## amorphous Ga-Zn oxide (Ga:Zn = 5:1), H atom (of a hydroxyl; nearest O at 0.967 and 2.25 Å; its O has Ga at 1.89 Å (which has 4 O), Ga at 2.10 Å (6 O)) at interstitial H (charge -1; as a hydroxyl; nearest metals Ga at 2.4 Å, Ga at 2.5 Å, Ga at 2.8 Å, Ga at 3.0 Å and Ga at 3.2 Å)
LAK on r²SCAN geometries results
remark: such values missed their lab check, which had only other elements; a learned potential made the glass; metals trap two of the electrons; includes a lasting rearrangement of the glass
quadrupole coupling C_Q of ²H: 0.295 MHz
field-gradient asymmetry η: 0.08

## amorphous indium gallium zinc oxide with an atomic ratio of In:Ga:Zn = 1:3:6, H atom (neighbours Zn at 1.67 Å (which has 3 O), In at 1.90 Å (3 O); nearest O at 2.52 and 2.60 Å) at an O vacancy with one H 2.4 Å away (charge -1; as H on metal; the missing O was bonded to 2 In, 1 Ga and 1 Zn; the metals nearest to the vacant site are In at 1.7 Å, Ga at 1.9 Å, Zn at 2.3 Å, In at 2.6 Å and Zn at 3.4 Å)
HSE06 on r²SCAN geometries results
remark: such values missed their lab check, which had only other elements; a learned potential made the glass; it may ionize in a larger cell; metals trap two of the electrons, and in HSE06 such forms are almost never as stable as charge +1
quadrupole coupling C_Q of ²H: 0.071 MHz
field-gradient asymmetry η: 0.19

## low-density amorphous InGaZnO$_{4}$ (5.24 g/cm³), H atom (neighbours In at 1.75 Å (which has 4 O); nearest O at 2.51 and 2.61 Å) at an O vacancy holding one H (charge -1; as H on metal; the missing O was bonded to 1 In, 1 Ga and 1 Zn; nearest metals Ga at 1.5 Å, Zn at 1.7 Å, In at 2.3 Å, Zn at 3.0 Å and Zn at 3.3 Å)
HSE06 on r²SCAN geometries results
remark: such values missed their lab check, which had only other elements; a learned potential made the glass; it may ionize in a larger cell; metals trap two of the electrons, and in HSE06 such forms are almost never as stable as charge +1
quadrupole coupling C_Q of ²H: 0.057 MHz
field-gradient asymmetry η: 0.13

## gallium zinc oxide (amorphous, 1 Ga per 2 Zn), H atom (neighbours Ga at 1.58 Å (which has 3 O), Zn at 2.12 Å (3 O); nearest O at 2.56 and 2.56 Å) at an O vacancy holding one H (charge +1; as H on metal; the missing O was bonded to 1 Ga and 3 Zn; nearest metals Ga at 1.7 Å, Zn at 2.2 Å, Zn at 2.3 Å, Zn at 2.6 Å and Zn at 3.4 Å)
r2SCAN meta-GGA results
remark: such values missed their lab check, which had only other elements; a learned potential made the glass
quadrupole coupling C_Q of ²H: 0.070 MHz
field-gradient asymmetry η: 0.14